## cubic iridium [Fm-3m], under uniaxial compression along [100], all other stress components relaxed
r2SCAN results
remark: past the first instability in r2SCAN
min. Ir-Ir distance at max. stress (neighbors defined at zero strain): 2.63 Å
longest Ir–Ir bond length at peak stress (bonds as defined in the unstrained crystal): 2.89 Å